First-principles data

[MACE-MPA-0 (machine-learned potential)] In2Ga2P3Sb in Amm2, +2% biaxial strain in the (010) plane: mean atomic volume = 26.4 Å^3/atom